DFT results

Q: What does PBEsol give for ScAu4(001) [I4/m, No. 87] (film thickness 6.0 Å) (remark: doubtful)?
A: The near-Fermi-level density of states (DOS, window half-width ≈ 0.2 eV) is 0.387 states/eV per atom.

Q: What does r2SCAN give for HfTa2N(100) [P4/nmm, No. 129] (film thickness 6.5 Å)?
A: The near-Fermi-level density of states (DOS, window half-width ≈ 0.2 eV) is 0.746 states/eV per atom.

Task: estimate the LDA result for B2 ScZn.
Answer: near-Fermi-level density of states (DOS, window half-width ≈ 0.2 eV) 1.004 states/eV per atom and mean carrier speed at the Fermi energy 3.300 10⁵ m/s

Task: estimate the OFR2 result for TaPd [P4/mmm, No. 123].
Answer: near-Fermi-level density of states (DOS, window half-width ≈ 0.2 eV) 0.761 states/eV per atom and mean carrier speed at the Fermi energy 5.299 10⁵ m/s

Task: estimate the r2SCAN result for Mg6Ga2N [Fm-3m, No. 225].
Answer: near-Fermi-level density of states (DOS, window half-width ≈ 0.2 eV) 0.409 states/eV per atom

Task: estimate the r2SCAN result for Ca2MgRh2(100) [P4/mbm, No. 127] (film thickness 6.9 Å).
Answer: near-Fermi-level density of states (DOS, window half-width ≈ 0.2 eV) 0.410 states/eV per atom

Task: estimate the HSE06 result for the (010) surface of IrSi (iridium monosilicide) [P2_1/c, No. 14] (film thickness 15.9 Å).
Answer: near-Fermi-level density of states (DOS, window half-width ≈ 0.2 eV) 0.144 states/eV per atom

Q: What does HSE06 give for Co3CuAl4(110) [P2/m, No. 10] (film thickness 9.2 Å)?
A: The near-Fermi-level density of states (DOS, window half-width ≈ 0.2 eV) is 0.304 states/eV per atom.